Calculations on TaNS (Pmmn, #59) with r2SCAN+rVV10 yield a net spin moment of 0.00 μB per atom.